Calculations on ordered C-for-Al substitution (1 per 8 Al sites) in AlN in No. 186 (wurtzite structure, neutral Al7CN8 cell of symmetry P3m1, in tension along [0001], other stresses relaxed) with r2SCAN meta-GGA (remark: run without spin, though a magnetic state lies lower at the highest stress; past the peak, where the crystal may have given way) yield a true tensile stress (at 8.8% tensile strain) of 7.07 GPa.